First-principles data

Ni2Ti3Si4 in C2/m, Co_Ni, 1 in 8 by optPBE-vdW -> N(E) within ~0.4 eV of EF 0.587 states/eV per atom
plutonium dodecaboride in Fm-3m by DFT-LDA -> N(E) within ~0.4 eV of EF 0.290 states/eV per atom, near-EF spin polarization 31.21 %, largest atomic spin magnetic moment 4.177 μ_B
MoTa7 in R-3m, neutral V_Ta (next to 14 Ta), 32-atom cell by r²SCAN -> N(E) within ~0.4 eV of EF 1.084 states/eV per atom
Pt3Cu2Al3 in P4mm, Co substituting for Cu (next to 8 Al and 4 Pt), 1 in 8 by HSE -> N(E) within ~0.4 eV of EF 0.275 states/eV per atom
Pd3CaSi2 in Imm2, Al_Si (site 2 of 2), 1 in 12 by GGA-PBEsol -> N(E) within ~0.4 eV of EF 0.366 states/eV per atom
Co3MnHf2 in R-3m, Ru_Co, 1 in 12 by HSE -> N(E) within ~0.4 eV of EF 0.413 states/eV per atom, near-EF spin polarization -4.20 %, largest atomic spin magnetic moment 3.482 μ_B
In5Te6 in C2/m, neutral V_Te (site 1 of 2), 33-atom cell by GGA-PBEsol -> N(E) within ~0.4 eV of EF 0.341 states/eV per atom
ErRu2Sn in I4/mmm by HSE -> N(E) within ~0.4 eV of EF 0.696 states/eV per atom, near-EF spin polarization -8.57 %, largest atomic spin magnetic moment 3.034 μ_B
D03 GaFe3 by TM -> N(E) within ~0.4 eV of EF 0.923 states/eV per atom, near-EF spin polarization -36.57 %, largest atomic spin magnetic moment 2.335 μ_B [measured: ordered moment 2.18 μB (for Fe, 298 K, site D)]
Ti5S4 in I4/m by HSE -> N(E) within ~0.4 eV of EF 0.536 states/eV per atom
Mo3Nb in P4/mmm, Ti_Nb, 1 in 8 by r²SCAN+SOC -> N(E) within ~0.4 eV of EF 0.528 states/eV per atom
NiAs-type CuSn, Sb_Sn, 1 in 16 by SG4 -> N(E) within ~0.4 eV of EF 0.322 states/eV per atom
Al2Ti in I4_1/amd, Pd_Ti, 1 in 8 by GGA-PBEsol -> N(E) within ~0.4 eV of EF 0.472 states/eV per atom
Co2LaB2 in I4/mmm, neutral O_i, 25-atom cell by GGA-PBEsol -> N(E) within ~0.4 eV of EF 0.391 states/eV per atom
NbZrHf6N8 in C2 by GGA-PBEsol -> N(E) within ~0.4 eV of EF 0.301 states/eV per atom, Hf3NbN4–Hf3ZrN4 mixing energy (C2/c endmembers as reference) -0.975 meV atom⁻¹
Fe4MoMg in F-43m by GGA-PBEsol (remark: doubtful) -> N(E) within ~0.4 eV of EF 0.996 states/eV per atom, near-EF spin polarization -6.94 %, largest atomic spin magnetic moment 1.611 μ_B